Calculated properties

pristine Ru(0001), reaction [C5H14NSi]* + Hf(OtBu)4 → OtBu* + [C5H14NSi]Hf(OtBu)3* (Hf(OtBu)4 = tetrakis(tert-butoxo)hafnium) at a full inhibitor layer of (dimethylamino)trimethylsilane (bound by SiMe3(NMe2) → SiC5H14N* + ½ H2; 1.9 per nm²), less one molecule per cell,, lateral cell area: 1.57 nm²
functional: r2SCAN+rVV10
remark: not checked against measurements; from a constrained structure, not a true saddle
saddle-point energy relative to the isolated reactants: 1.53 eV
activation barrier from the adsorbed state: 2.77 eV

gas-phase dissociation Ta(OEt)3⁻ → Ta(OEt)2 + OEt⁻
functional: ωB97M-V//ωB97X-D3(BJ)
remark: not checked against measurements; a ground state's spin is unsure; the ion is at best metastable
0 K dissociation energy: 2.74 eV

gaseous FCO, name: fluoroformyl radical
functional: CCSD(T)//ωB97X-D3(BJ)
adiabatic ionisation energy: 9.31 eV

amorphous-phase InGaZnO4, In atom (bonded to 5 O; to 6 O without the defect; 3.77 Å from the defect) at interstitial H (charge -1; as H on metal; nearest metals Zn at 1.6 Å, Ga at 1.8 Å, Ga at 2.7 Å, In at 3.1 Å and Ga at 3.3 Å)
functional: LAK on r2SCAN geometries
remark: such values missed their lab check, which had only other elements; a learned potential made the glass; usually not the lowest form at this charge
quadrupole coupling constant C_Q of ¹¹⁵In: 162 MHz

gas-phase dissociation Nb(O)Me3 → Nb(O)Me2 + CH3
functional: CCSD(T)//ωB97X-D3(BJ)
remark: not checked against measurements; some of this molecule's thresholds have a large triples correction
BDE(0 K): 3.12 eV

an isolated pair of neutral H and Cl atoms, lowest electronic state found, spin-unrestricted
functional: scalar-relativistic r2SCAN
N_α − N_β at R = 0.25 Å: 0.00
N_α − N_β at R = 0.3 Å: 0.00
N_α − N_β at R = 0.35 Å: 0.00
N_α − N_β at R = 0.4 Å: 0.00
N_α − N_β at R = 0.45 Å: 0.00
N_α − N_β at R = 0.5 Å: 0.00

otherwise H-terminated Ge(110), band of the Ge-H stretch of GeH bonded to three Ge (2 modes per cell) at the reacting site before the step GeH3* → GeH* + H2(g) (at two bonded surface atoms (Ge-GeH3 and Ge-H)), lateral cell size 1.4 nm²
functional: rev-vdW-DF2
average bond length for the stretching mode: 1.560 Å

gas-phase reaction cyclo[C(CH2CH3)(SiH3)CHCHCHCH] → EtCp + SiH3
functional: a collision-limit estimate on r2SCAN-D4//PBE0-D3(BJ) with Lindemann falloff
remark: not checked against measurements
upper bound on the rate constant as log10(k/s⁻¹), 300 °C, 100 Pa N2: -3.6

InP (F-43m), slip by 1/6[11-2] on (111), in the glide set, with 10×10²⁰ free electrons per cm³
functional: HSE06 on r2SCAN geometries
remark: not checked against measurements
γ_usf with in-plane atomic positions held fixed and relaxation along the plane normal: 1090 mJ/m²
GSFE at full slip (normal relaxation only): 18.8 mJ/m²

B2H6 on hydroxylated rutile SnO2(110) (4.7 terminal OH, 4.7 bridging OH per nm²), coverage 0.78 per nm², reacted: split into 2 × BH2 (on O) and H2 (unbound), 4 B-H bonds opened and 1 H-H bond formed
functional: rev-vdW-DF2//r2SCAN+rVV10
remark: not checked against measurements; electrons probably enter the slab's conduction band, so it's sensitive to the cell and method; depends on the slab's thickness; other products may be lower
reaction energy for chemisorption from the gas, with reaction at the surface (negative = exothermic): -1.03 eV

beta-trisilicon tetranitride (P6_3/m, no. 176), iridium interstitial, spin magnetic moments of 0 and 1 μB in charge states -1 and -2, respectively
functional: DD-r2SCAN
remark: one charge is never the lowest (negative U); the carrier changes its orbital on the way; from an extrapolated curve; such barriers missed their lab check, and real ones can be far lower
classical activation energy for electron capture at charge -1, from the CC diagram: 0.04 eV

H transfer to the surface (SiH4* → SiH3* + H*) on the Si-terminated C54-TiSi2(111) slab with a preadsorbed Si adlayer of 8.8 atoms nm⁻², simulation cell of 1.36 nm² in the surface plane
functional: rev-vdW-DF2
remark: this method missed its lab check on clean surfaces' barriers; the clean surface's value is doubtful; it binds differently on the clean surface
transition-state destabilization relative to the clean surface, both energies referenced to the gas (positive = less stable): 1.04 eV